Calculated properties

1. largely disordered Pd3Ca–a-Al2O3 interface, with 7 O/nm² at the interface: r2SCAN (remark: a learned potential made the glass) work function of the separated electrode 2.993 eV